Computed values

Ca₂Pd₂Ge in Fdd2
functional: PBE
computed E_g: 0.00 eV

wurtzite AlN in P63mc, (10-10) surface, 8.1 Å film
functional: PBE+D3(BJ)
computed E_g (direct): 2.657 eV
measured: bulk AlN (adamantine, P63mc): band gap 6.2 eV (300 K)

TiVO₄(100) in Pmn2₁, 7.4 Å thin film
functional: PBEsol
E_vac − E_F: 4.73 eV

CoZnOS(11-20) in P3m1, 3.4 Å thin film
functional: LDA
E_vac − E_F: 4.97 eV

ordered Ta₀.₅Nb₀.₅Te₄(100) in P422, 6.5 Å thin film
functional: PET-MAD-S 1.6 (machine-learned potential)
surface energy γ: 0.08 J/m2

TiWAl6 in C2/m
functional: r2SCAN
density of states N(E) averaged over approximately E_F ± 0.4 eV: 0.239 states/eV per atom

L11 NiCu(10-10), 5.7 Å thin film
functional: PBEsol
E_vac − E_F: 4.92 eV

SnSiO4 in Pmn21, (100) surface, 4.4 Å film
functional: LDA
remark: doubtful: the gap is so narrow that the bands may be crossed or inverted
computed E_g (direct): 0.035 eV

nadorite (PbSbO₂Cl), (100) surface, 5.7 Å thin film
functional: PBE
ionisation energy: 6.23 eV

ordered Ge₁.₅Si₁.₅N₄ in Imm2
functional: LAK
computed max. energy gap near E_F: 3.021 eV
computed energy gap between occupied and unoccupied states: 3.021 eV

HfTiO4 in I41/amd
functional: SevenNet-l3i5+D3(BJ) (machine-learned potential)
volume: 12.1 Å^3/atom

MoW₂O₉ in P-3m1
functional: PBE
remark: doubtful: the gap is so narrow that the bands may be inverted
direction-averaged hole mass m_h (harmonic mean): 1.667 m0

CuBiO₃ in R-3c
functional: PBEsol
remark: doubtful: it includes the strain energy of another functional's geometry
E_f: -0.79 eV atom⁻¹

FeSe in P4/nmm, atomically thin sheet, 1L nanosheet
functional: RPBE
remark: doubtful
density of states N(E) averaged over approximately E_F ± 0.2 eV: 0.729 states/eV per atom

MoSeTe in P-6m2, P substituting for Te, 1 in 8
functional: LDA
remark: doubtful: it includes the strain energy of another functional's geometry
energy of substitution: 0.29 eV

tetradymite-type Bi₂Te₂Se in R-3m
functional: vdW-DF2
m_e*: 0.09 m0

SiGe in C2/c, (001) surface, 8.3 Å film, hydrogen-capped
functional: HSE06@PBE
ionisation energy: 5.31 eV

WTiIr2O8 in Immm, (001) surface, 9.8 Å film
functional: PBEsol
density of states N(E) averaged over approximately E_F ± 0.2 eV: 0.323 states/eV per atom

K2TaNbO6 in Pmm2, Zr substituting for Ta, 1 in 4
functional: PBE
a-axis lattice constant: 4.041 Å
b-axis length: 8.076 Å
unit cell dimension c: 4.118 Å
average bond length at the dopant site (6 nearest neighbors): 2.109 Å
volumetric strain based on volume per atom: 1.646 %

CuPt-ordered Ga₀.₅Al₀.₅As(11-20), 14.0 Å thin film
functional: r2SCAN
computed E_g: 1.09 eV

CoNiB₂(001) in P2₁/m, 10.7 Å thin film
functional: PBEsol
density of states N(E) averaged over approximately E_F ± 0.2 eV: 0.501 states/eV per atom

MnPdGe(10-10) in P-62m, 10.1 Å thin film
functional: PBEsol
surface energy γ: 1.60 J/m2

TiW in Cmmm
functional: PET-OMat-S (machine-learned potential)
volume: 16.2 Å^3/atom

BiInBr₆, neutral antisite bismuth on the indium sublattice in a sheet, 32-atom simulation cell, biaxially strained in-plane by +2.4%, relative to the pure elements
functional: MACE-MPA-0 (machine-learned potential)
energy of formation: 0.17 eV

C49 TiSi₂ in Cmcm, antimony substituting for silicon (12-fold site), 12.5% Sb doping
functional: LAK
density of states N(E) averaged over approximately E_F ± 0.4 eV: 0.404 states/eV per atom

Ta₂WMo₂ in Cm
functional: PBE
computed E_g: 0.00 eV

Ta₂O₅(010) in Pmmn, 13.0 Å thin film
functional: PBEsol
surface energy γ: 0.75 J/m2

TaWTe4 in P-6m2
functional: revPBE
remark: doubtful: it includes the strain energy of another functional's geometry
E_f: -0.18 eV atom⁻¹

Mo₄SeS₅Te₂, atomically thin sheet
functional: Stillinger-Weber (force field)
mixing energy relative to isostructural Mo₂S₃Te and Mo₂Se₃Te sheets: -0.155 meV atom⁻¹

Zr₂GaSb in Amm2
functional: PBEsol
E_f: -0.68 eV atom⁻¹

Mn₃Fe₃SbP₂ in P-6
functional: LDA
density of states N(E) averaged over approximately E_F ± 0.4 eV: 0.690 states/eV per atom
spin polarization P close to the Fermi level: -55.74 %
maximum spin magnetic moment on a single atom: 2.623 μB

δ′-Ti₂N(001), 4.4 Å thin film
functional: PET-OMAD-S (machine-learned potential)
surface energy γ: 1.80 J/m2